DFT results

## amorphous Ga-Zn oxide (Ga:Zn = 1:2), Zn atom (neighbours O at 1.90, 1.95 and 2.02 Å; H at 1.66 Å; nearest metal Zn at 2.81 Å; 1.66 Å from the defect) at an O vacancy holding one H (charge +1; as H on metal; the missing O was bonded to 4 Zn; nearest metals Zn at 1.7 Å, Zn at 2.0 Å, Zn at 2.2 Å, Zn at 2.7 Å and Zn at 3.2 Å)
LAK ΔSCF on r2SCAN geometries results
remark: not checked against measurements; a learned potential made the glass; without the cell's charged background, about 0.2 eV higher per unit of positive charge
Zn 2p binding energy relative to the average for zinc in the defect-free film: 0.32 eV

## amorphous Ga-Zn-O with Ga:Zn = 1:5, Zn atom (with a share of the trapped electrons; neighbours O at 1.97, 1.98 and 2.16 Å; nearest metal Zn at 2.48 Å; 1.66 Å from the defect) at an O vacancy holding one H (charge -1; as H on metal; the missing O was bonded to 4 Zn; nearest metals Zn at 1.6 Å, Zn at 1.7 Å, Zn at 1.7 Å, Zn at 2.2 Å and Zn at 3.5 Å)
r2SCAN ΔSCF results
remark: not checked against measurements; a learned potential made the glass; metals trap two of the electrons, and in HSE06 such forms are almost never as stable as charge +1; without the cell's charged background, about 0.2 eV higher per unit of positive charge
Zn 2p binding energy relative to the average for zinc in the defect-free film: -0.05 eV

## amorphous Ga-Zn-O with Ga:Zn = 1:1, Zn atom (neighbours O at 1.88, 1.93, 2.01 and 2.25 Å; nearest metal Ga at 2.84 Å; 2.48 Å from the defect) at interstitial H (charge +1; as a hydroxyl; nearest metals Ga at 2.3 Å, Zn at 2.4 Å, Zn at 2.5 Å, Ga at 2.7 Å and Ga at 2.8 Å)
r2SCAN ΔSCF results
remark: not checked against measurements; a learned potential made the glass; without the cell's charged background, about 0.2 eV higher per unit of positive charge
Zn 2p binding energy relative to the average for zinc in the defect-free film: 0.70 eV